{"formula": "monoclinic HfO2", "case": "Y–C defect pair (Y_Hf–C_O), charge +2, spin 1/2, on the O site with 3 Hf at a mean 2.08 Å, about C1 symmetry, nucleus: O with 1 C at 1.41 Å and 3 Hf at 2.22 to 2.52 Å, 1.41 Å from the atom with the most spin", "xc": "r2SCAN on HSE06 geometries", "remark": "in a test radical the isotropic part was over 25% off the all-electron value", "Fermi contact hyperfine coupling a_iso of ¹⁷O [MHz]": -18.1, "anisotropic ¹⁷O hyperfine coupling constant b (A∥ = a + 2b) [MHz]": -13.6}